DFT results

[DFT-r2SCAN] C15 HfCo2, Pt-for-Co substitution (PtCo), 1 of 16 replaced (remark: doubtful: two programs disagree under PBEsol): relative variation of the volume per atom = 1.911 %